{"compound": "KNaCeCl6", "space_group": "Cm", "method": "DFT-PBEsol", "formation energy [eV atom⁻¹]": -1.9}
{"compound": "ScIr2In", "space_group": "Fm-3m", "method": "DFT-PBEsol", "formation energy [eV atom⁻¹]": -0.6}
{"compound": "Cu2InBi", "space_group": "P4mm", "system": "lattice parameters set to Ni2InBi values", "method": "optPBE-vdW", "calculated electronic band gap [eV]": 0.0}
{"compound": "SrCa5Te6", "space_group": "C2/m", "method": "MS1", "calculated electronic band gap [eV]": 2.1}
{"compound": "WMo2S2Te4", "space_group": "P3m1", "system": "+2% axial strain in the [11-20] direction", "method": "r2SCAN+D3(BJ)", "cell volume per atom [Å³/atom]": 24}
{"compound": "Ag2HgSnS2Te2", "space_group": "Aem2", "method": "DFT-PBEsol", "cell volume per atom [Å³/atom]": 28}
{"compound": "NiCdF6", "space_group": "R-3", "system": "+2% axial strain in the [0001] direction", "method": "DFT-PBEsol", "cell volume per atom [Å³/atom]": 12}
{"compound": "Mn4Rh4CuIr3Si4", "space_group": "P-43m", "method": "SCAN+rVV10", "DOS within ~0.4 eV of E_F [states/eV per atom]": 0.306, "degree of spin polarisation around E_F [%]": 41.74, "max. atomic spin moment m_s [Bohr magnetons]": 3.799}
{"compound": "Ba5V5O14", "space_group": "P-3m1", "system": "biaxially strained by +1.5% in the (0001) plane", "method": "hybrid DFT (HSE06)", "remark": "doubtful", "max. atomic spin moment m_s [Bohr magnetons]": 2.261}
{"compound": "Ge6SnS3Se4", "space_group": "Cm", "method": "DFT (LDA)", "remark": "doubtful: it includes the strain energy of another functional's geometry", "formation energy [eV atom⁻¹]": -0.4}
{"compound": "In2O3", "space_group": "C2/m", "system": "under an applied pressure of 8 GPa", "method": "hybrid DFT (HSE06)", "calculated direct band gap [eV]": 2.462, "experiment": "In2O3 (cubic, Ia-3) at ambient pressure: band gap 2.8 eV (direct)"}
{"compound": "Ca8Pd6CuAg", "space_group": "Fmm2", "system": "-4.5% (100) biaxial strain, out-of-plane dimension fixed", "method": "CHGNet 0.3.0 (machine-learned potential)", "total energy per atom referenced to zero strain [meV atom⁻¹]": 35.35, "mean in-plane stress σ_∥ (positive = tensile) [GPa]": -5.970}